First-principles data

crystal; space group; system; functional; surface energy γ [J/m^2]
CrN2; P63/mmc; (10-12) surface, ending in CrN2 over CrN2; DFT (r2SCAN); 2.67